Calculated properties

## half-Heusler LiZnSb, electrons
HSE06 with spin–orbit coupling results
S at carrier concentration 1e+18 cm⁻³ and T = 300 K: -461 μV K⁻¹
S at carrier concentration 1e+19 cm⁻³ and T = 300 K: -268 μV K⁻¹
S at carrier concentration 1e+20 cm⁻³ and T = 300 K: -115 μV K⁻¹
S at carrier concentration 1e+21 cm⁻³ and T = 300 K: -64 μV K⁻¹

## Bi3SbO7 (space group P-1, No. 2), electrons
HSE06 with spin–orbit coupling results
S at carrier concentration 1e+18 cm⁻³ and T = 300 K: -548 μV K⁻¹
S at carrier concentration 1e+19 cm⁻³ and T = 300 K: -351 μV K⁻¹
S at carrier concentration 1e+20 cm⁻³ and T = 300 K: -168 μV K⁻¹
S at carrier concentration 1e+21 cm⁻³ and T = 300 K: -46 μV K⁻¹

## RhAsO4 (space group I4_1md, No. 109), holes
HSE06 with spin–orbit coupling results
S at carrier concentration 1e+18 cm⁻³ and T = 300 K: 694 μV K⁻¹
S at carrier concentration 1e+19 cm⁻³ and T = 300 K: 496 μV K⁻¹
S at carrier concentration 1e+20 cm⁻³ and T = 300 K: 303 μV K⁻¹
S at carrier concentration 1e+21 cm⁻³ and T = 300 K: 141 μV K⁻¹

## Cu3PO4 (space group P-3m1, No. 164), holes
HSE06 with spin–orbit coupling results
S at carrier concentration 1e+18 cm⁻³ and T = 300 K: 758 μV K⁻¹
S at carrier concentration 1e+19 cm⁻³ and T = 300 K: 560 μV K⁻¹
S at carrier concentration 1e+20 cm⁻³ and T = 300 K: 363 μV K⁻¹
S at carrier concentration 1e+21 cm⁻³ and T = 300 K: 179 μV K⁻¹

## MgZnSe2 (space group R3m, No. 160), holes
r2SCAN with spin–orbit coupling results
S at carrier concentration 1e+18 cm⁻³ and T = 300 K: 526 μV K⁻¹
S at carrier concentration 1e+19 cm⁻³ and T = 300 K: 333 μV K⁻¹
S at carrier concentration 1e+20 cm⁻³ and T = 300 K: 165 μV K⁻¹
S at carrier concentration 1e+21 cm⁻³ and T = 300 K: 55 μV K⁻¹

## Sr2AgBi (space group Fm-3m, No. 225), holes
r2SCAN with spin–orbit coupling results
remark: The undoped crystal's own electrons and holes change the coefficient by 10 μV/K or more up to 10¹⁹ per cm³ at 300 K, up to 10²⁰ at 600 K and up to 10²⁰ at 900 K, and the second set's often at heavier doping and lower temperature too. Those values, of which some even have their sign reversed, hang on the gap, and on giving electrons and holes the same relaxation time. r2SCAN usually makes a gap too narrow. HSE06 gives these bands a gap of 0.04 eV
S at carrier concentration 1e+18 cm⁻³ and T = 300 K: 12 μV K⁻¹
S at carrier concentration 1e+19 cm⁻³ and T = 300 K: 123 μV K⁻¹
S at carrier concentration 1e+20 cm⁻³ and T = 300 K: 71 μV K⁻¹
S at carrier concentration 1e+21 cm⁻³ and T = 300 K: 38 μV K⁻¹

## BaB6 (space group Pm-3m, No. 221), holes
r2SCAN with spin–orbit coupling results
remark: The undoped crystal's own electrons and holes change the coefficient by 10 μV/K or more up to 10¹⁹ per cm³ at 300 K, up to 10²⁰ at 600 K and up to 10²⁰ at 900 K, and the second set's often at heavier doping and lower temperature too. Those values, of which some even have their sign reversed, hang on the gap, and on giving electrons and holes the same relaxation time. r2SCAN usually makes a gap too narrow. HSE06 gives these bands a gap of 0.40 eV
S at carrier concentration 1e+18 cm⁻³ and T = 300 K: 18 μV K⁻¹
S at carrier concentration 1e+19 cm⁻³ and T = 300 K: 106 μV K⁻¹
S at carrier concentration 1e+20 cm⁻³ and T = 300 K: 128 μV K⁻¹
S at carrier concentration 1e+21 cm⁻³ and T = 300 K: 47 μV K⁻¹

## NaCa2IO6 (space group P21/c), holes
r2SCAN with spin–orbit coupling results
remark: The holes are so heavy that they may hop rather than move in bands, which the calculation assumes
S at carrier concentration 1e+18 cm⁻³ and T = 300 K: 836 μV K⁻¹
S at carrier concentration 1e+19 cm⁻³ and T = 300 K: 638 μV K⁻¹
S at carrier concentration 1e+20 cm⁻³ and T = 300 K: 439 μV K⁻¹
S at carrier concentration 1e+21 cm⁻³ and T = 300 K: 238 μV K⁻¹

## potassium rhodizonate (KC3O3), holes
r2SCAN with spin–orbit coupling results
remark: The undoped crystal's own electrons and holes change the coefficient by 10 μV/K or more up to 10¹⁸ per cm³ at 900 K, and the second set's often at heavier doping and lower temperature too. Those values hang on the gap, and on giving electrons and holes the same relaxation time. r2SCAN usually makes a gap too narrow. HSE06 gives these bands a gap of 1.79 eV; The holes are so heavy that they may hop rather than move in bands, which the calculation assumes
S at carrier concentration 1e+18 cm⁻³ and T = 300 K: 727 μV K⁻¹
S at carrier concentration 1e+19 cm⁻³ and T = 300 K: 529 μV K⁻¹
S at carrier concentration 1e+20 cm⁻³ and T = 300 K: 331 μV K⁻¹
S at carrier concentration 1e+21 cm⁻³ and T = 300 K: 135 μV K⁻¹

## half-Heusler YPdBi (space group F-43m, No. 216), electrons
r2SCAN with spin–orbit coupling results
remark: The undoped crystal's own electrons and holes change the coefficient by 10 μV/K or more up to 10¹⁹ per cm³ at 300 K, up to 10²⁰ at 600 K and up to 10²⁰ at 900 K, and the second set's often at heavier doping and lower temperature too. Those values, of which some even have their sign reversed, hang on the gap, and on giving electrons and holes the same relaxation time. HSE06 gives these bands a gap of 0.12 eV
S at carrier concentration 1e+18 cm⁻³ and T = 300 K: 6 μV K⁻¹
S at carrier concentration 1e+19 cm⁻³ and T = 300 K: -126 μV K⁻¹
S at carrier concentration 1e+20 cm⁻³ and T = 300 K: -203 μV K⁻¹
S at carrier concentration 1e+21 cm⁻³ and T = 300 K: -54 μV K⁻¹

## CuMg14AlO16 (space group P4/mmm, No. 123), holes
HSE06 with spin–orbit coupling results
S at carrier concentration 1e+18 cm⁻³ and T = 300 K: 686 μV K⁻¹
S at carrier concentration 1e+19 cm⁻³ and T = 300 K: 487 μV K⁻¹
S at carrier concentration 1e+20 cm⁻³ and T = 300 K: 287 μV K⁻¹
S at carrier concentration 1e+21 cm⁻³ and T = 300 K: 72 μV K⁻¹

## LiBa4CuO4(CO3)2 (space group I-42m), holes
HSE06 with spin–orbit coupling results
S at carrier concentration 1e+18 cm⁻³ and T = 300 K: 629 μV K⁻¹
S at carrier concentration 1e+19 cm⁻³ and T = 300 K: 430 μV K⁻¹
S at carrier concentration 1e+20 cm⁻³ and T = 300 K: 233 μV K⁻¹
S at carrier concentration 1e+21 cm⁻³ and T = 300 K: 44 μV K⁻¹

## RbGeCl3 (space group P2_1/m, No. 11), holes
HSE06 with spin–orbit coupling results
S at carrier concentration 1e+18 cm⁻³ and T = 300 K: 701 μV K⁻¹
S at carrier concentration 1e+19 cm⁻³ and T = 300 K: 503 μV K⁻¹
S at carrier concentration 1e+20 cm⁻³ and T = 300 K: 306 μV K⁻¹
S at carrier concentration 1e+21 cm⁻³ and T = 300 K: 116 μV K⁻¹

## Ba3HfSn2O9 (space group P-3m1), holes
HSE06 with spin–orbit coupling results
S at carrier concentration 1e+18 cm⁻³ and T = 300 K: 733 μV K⁻¹
S at carrier concentration 1e+19 cm⁻³ and T = 300 K: 535 μV K⁻¹
S at carrier concentration 1e+20 cm⁻³ and T = 300 K: 338 μV K⁻¹
S at carrier concentration 1e+21 cm⁻³ and T = 300 K: 149 μV K⁻¹

## wittichenite-type Cu3SbS3, electrons
r2SCAN with spin–orbit coupling results
remark: The undoped crystal's own electrons and holes change the coefficient by 10 μV/K or more up to 10¹⁸ per cm³ at 900 K, and the second set's often at heavier doping and lower temperature too. Those values hang on the gap, and on giving electrons and holes the same relaxation time. r2SCAN usually makes a gap too narrow. HSE06 gives these bands a gap of 1.93 eV
S at carrier concentration 1e+18 cm⁻³ and T = 300 K: -609 μV K⁻¹
S at carrier concentration 1e+19 cm⁻³ and T = 300 K: -411 μV K⁻¹
S at carrier concentration 1e+20 cm⁻³ and T = 300 K: -218 μV K⁻¹
S at carrier concentration 1e+21 cm⁻³ and T = 300 K: -64 μV K⁻¹

## PbPtF6 (space group R-3m, No. 166), holes
HSE06 with spin–orbit coupling results
S at carrier concentration 1e+18 cm⁻³ and T = 300 K: 730 μV K⁻¹
S at carrier concentration 1e+19 cm⁻³ and T = 300 K: 532 μV K⁻¹
S at carrier concentration 1e+20 cm⁻³ and T = 300 K: 333 μV K⁻¹
S at carrier concentration 1e+21 cm⁻³ and T = 300 K: 135 μV K⁻¹

## Cu2MgSiS4 (space group Pmn21), electrons
r2SCAN with spin–orbit coupling results
S at carrier concentration 1e+18 cm⁻³ and T = 300 K: -339 μV K⁻¹
S at carrier concentration 1e+19 cm⁻³ and T = 300 K: -166 μV K⁻¹
S at carrier concentration 1e+20 cm⁻³ and T = 300 K: -121 μV K⁻¹
S at carrier concentration 1e+21 cm⁻³ and T = 300 K: -58 μV K⁻¹

## GaNb3O9 (space group Pmc2_1, No. 26), holes
HSE06 with spin–orbit coupling results
S at carrier concentration 1e+18 cm⁻³ and T = 300 K: 686 μV K⁻¹
S at carrier concentration 1e+19 cm⁻³ and T = 300 K: 488 μV K⁻¹
S at carrier concentration 1e+20 cm⁻³ and T = 300 K: 291 μV K⁻¹
S at carrier concentration 1e+21 cm⁻³ and T = 300 K: 109 μV K⁻¹

## ZrS3 (space group Cmcm, No. 63), electrons
r2SCAN with spin–orbit coupling results
S at carrier concentration 1e+18 cm⁻³ and T = 300 K: -506 μV K⁻¹
S at carrier concentration 1e+19 cm⁻³ and T = 300 K: -311 μV K⁻¹
S at carrier concentration 1e+20 cm⁻³ and T = 300 K: -135 μV K⁻¹
S at carrier concentration 1e+21 cm⁻³ and T = 300 K: -37 μV K⁻¹

## Au2P3 (space group C2/m, No. 12), holes
HSE06 with spin–orbit coupling results
S at carrier concentration 1e+18 cm⁻³ and T = 300 K: -12 μV K⁻¹
S at carrier concentration 1e+19 cm⁻³ and T = 300 K: 20 μV K⁻¹
S at carrier concentration 1e+20 cm⁻³ and T = 300 K: 70 μV K⁻¹
S at carrier concentration 1e+21 cm⁻³ and T = 300 K: 24 μV K⁻¹

## ZnGa2GeN4 (space group I-42m, No. 121), holes
r2SCAN with spin–orbit coupling results
S at carrier concentration 1e+18 cm⁻³ and T = 300 K: 587 μV K⁻¹
S at carrier concentration 1e+19 cm⁻³ and T = 300 K: 394 μV K⁻¹
S at carrier concentration 1e+20 cm⁻³ and T = 300 K: 222 μV K⁻¹
S at carrier concentration 1e+21 cm⁻³ and T = 300 K: 91 μV K⁻¹

## YInS3 (space group P2_1/m, No. 11), holes
HSE06 with spin–orbit coupling results
S at carrier concentration 1e+18 cm⁻³ and T = 300 K: 589 μV K⁻¹
S at carrier concentration 1e+19 cm⁻³ and T = 300 K: 392 μV K⁻¹
S at carrier concentration 1e+20 cm⁻³ and T = 300 K: 205 μV K⁻¹
S at carrier concentration 1e+21 cm⁻³ and T = 300 K: 59 μV K⁻¹

## SrSiTeO6 (space group P312, No. 149), electrons
HSE06 with spin–orbit coupling results
S at carrier concentration 1e+18 cm⁻³ and T = 300 K: -416 μV K⁻¹
S at carrier concentration 1e+19 cm⁻³ and T = 300 K: -225 μV K⁻¹
S at carrier concentration 1e+20 cm⁻³ and T = 300 K: -76 μV K⁻¹

## BaAl2Te2Se2 (space group Cccm, No. 66), holes
r2SCAN with spin–orbit coupling results
S at carrier concentration 1e+18 cm⁻³ and T = 300 K: 521 μV K⁻¹
S at carrier concentration 1e+19 cm⁻³ and T = 300 K: 325 μV K⁻¹
S at carrier concentration 1e+20 cm⁻³ and T = 300 K: 145 μV K⁻¹
S at carrier concentration 1e+21 cm⁻³ and T = 300 K: 30 μV K⁻¹

## Ba3Ti2O7 (space group I4/mmm, No. 139), holes
r2SCAN with spin–orbit coupling results
S at carrier concentration 1e+18 cm⁻³ and T = 300 K: 810 μV K⁻¹
S at carrier concentration 1e+19 cm⁻³ and T = 300 K: 612 μV K⁻¹
S at carrier concentration 1e+20 cm⁻³ and T = 300 K: 413 μV K⁻¹
S at carrier concentration 1e+21 cm⁻³ and T = 300 K: 215 μV K⁻¹

## Zn2In2S5 (space group P6_3mc, No. 186), electrons
HSE06 with spin–orbit coupling results
S at carrier concentration 1e+18 cm⁻³ and T = 300 K: -301 μV K⁻¹
S at carrier concentration 1e+19 cm⁻³ and T = 300 K: -129 μV K⁻¹
S at carrier concentration 1e+20 cm⁻³ and T = 300 K: -29 μV K⁻¹

## CuPt-ordered In2AsP, electrons
r2SCAN with spin–orbit coupling results
remark: The undoped crystal's own electrons and holes change the coefficient by 10 μV/K or more up to 10¹⁸ per cm³ at 900 K, and the second set's often at heavier doping and lower temperature too. Those values hang on the gap, and on giving electrons and holes the same relaxation time. r2SCAN usually makes a gap too narrow. HSE06 gives these bands a gap of 0.74 eV
S at carrier concentration 1e+18 cm⁻³ and T = 300 K: -126 μV K⁻¹
S at carrier concentration 1e+19 cm⁻³ and T = 300 K: -41 μV K⁻¹

## K2PdC2 (space group P-3m1, No. 164), holes
r2SCAN with spin–orbit coupling results
S at carrier concentration 1e+18 cm⁻³ and T = 300 K: 718 μV K⁻¹
S at carrier concentration 1e+19 cm⁻³ and T = 300 K: 520 μV K⁻¹
S at carrier concentration 1e+20 cm⁻³ and T = 300 K: 321 μV K⁻¹
S at carrier concentration 1e+21 cm⁻³ and T = 300 K: 120 μV K⁻¹

## Cu3TaSe3S (space group R3m, No. 160), holes
r2SCAN with spin–orbit coupling results
S at carrier concentration 1e+18 cm⁻³ and T = 300 K: 531 μV K⁻¹
S at carrier concentration 1e+19 cm⁻³ and T = 300 K: 340 μV K⁻¹
S at carrier concentration 1e+20 cm⁻³ and T = 300 K: 185 μV K⁻¹
S at carrier concentration 1e+21 cm⁻³ and T = 300 K: 69 μV K⁻¹

## MgCd4Te5 (space group R3m, No. 160), electrons
r2SCAN with spin–orbit coupling results
S at carrier concentration 1e+18 cm⁻³ and T = 300 K: -218 μV K⁻¹
S at carrier concentration 1e+19 cm⁻³ and T = 300 K: -74 μV K⁻¹
S at carrier concentration 1e+20 cm⁻³ and T = 300 K: -17 μV K⁻¹

## Ba4Bi2O (space group P21/m), electrons
HSE06 with spin–orbit coupling results
S at carrier concentration 1e+18 cm⁻³ and T = 300 K: -259 μV K⁻¹
S at carrier concentration 1e+19 cm⁻³ and T = 300 K: -105 μV K⁻¹
S at carrier concentration 1e+20 cm⁻³ and T = 300 K: -60 μV K⁻¹
S at carrier concentration 1e+21 cm⁻³ and T = 300 K: -13 μV K⁻¹

## SnPO3F (space group P2_1/c, No. 14), electrons
r2SCAN with spin–orbit coupling results
S at carrier concentration 1e+18 cm⁻³ and T = 300 K: -443 μV K⁻¹
S at carrier concentration 1e+19 cm⁻³ and T = 300 K: -250 μV K⁻¹
S at carrier concentration 1e+20 cm⁻³ and T = 300 K: -91 μV K⁻¹
S at carrier concentration 1e+21 cm⁻³ and T = 300 K: -22 μV K⁻¹